DFT results

amorphous SiO₂ with 4.1×10¹⁴ OH/cm², reaction Ru(tmm)(CO)3 → Ru(tmm)(CO)2* + CO (Ru(tmm)(CO)3 = tricarbonyl(trimethylenemethane)ruthenium) at a full inhibitor layer of trimethoxy(phenyl)silane (bound by SiPh(OMe)3 + H* → SiC8H11O2* + CH4O; 2.1 per nm²), less one molecule per cell,, 10 Pa gas pressure, 1.45 nm² cell
functional: transition-state theory on ωB97M-V//r2SCAN+rVV10
remark: not checked against measurements; an unconfirmed saddle; one patch of a glass that a learned potential made; the reference layer relaxed to a lower form; the slab has a lower form; with estimated vibrations
log10 of the net rate per site in s⁻¹ at 150 °C, for this reaction in the absence of competing ones: -12.2
log10 of the net rate per site in s⁻¹ at 250 °C, for this reaction in the absence of competing ones: -10.2
log10 of the net rate per site in s⁻¹ at 350 °C, for this reaction in the absence of competing ones: -8.8